First-principles data

## Ge (Fd-3m) with V on 1.56% of the Ge sites (6.8×10²⁰ cm⁻³), periodic array of neutral dopants, at the undoped r2SCAN lattice, no spin-orbit coupling, conduction band edge taken at L
r2SCAN results
remark: not checked against measurements
mean energy of the lowest minority-spin V d level in the conduction band (above the valence band edge): 1.78 eV
bottom of the lowest minority-spin V d level in the conduction band (above the valence band edge): 1.33 eV
top of the lowest minority-spin V d level in the conduction band (above the valence band edge): 2.39 eV
filling of the lowest minority-spin V d level in the conduction band: 0.0 %
share on V of the lowest minority-spin V d level in the conduction band: 29 %